{"compound": "β-gallium oxide", "system": "defect pair of Be replacing Ga and Be replacing Ga (Be_Ga–Be_Ga), charge -1, spin 1/2, on the Ga site with 4 O at a mean 1.84 Å and the Ga site with 4 O at a mean 1.84 Å, about Cs symmetry, nucleus: Ga with 6 O at 1.92 to 2.21 Å, 4.41 Å from the atom with the most spin, mean of 2 alike", "method": "r2SCAN on HSE06 geometries", "quadrupole coupling eQVzz/h of ⁶⁹Ga [MHz]": 11.6, "net spin on the atom (in its Voronoi cell) [electrons]": 0.000}
{"compound": "(101)-oriented α-cristobalite SiO2 with a single-silanol surface concentration of 4.9 × 10¹⁴ cm⁻²", "system": "C atom (in CHMnO2; bonded to H and 2 O) of the adsorbed product of the step O-Mn(EtCp)* + HCOOH → O-Mn(O2CH)* + EtCpH (earlier: Mn(EtCp)2 binds at O-H and loses EtCp as EtCpH), adsorbate coverage of 0.61 per nm²", "method": "r2SCAN on r2SCAN+rVV10 geometries", "remark": "the product may have lower forms", "Bader charge of C (ground state) [e]": 1.67}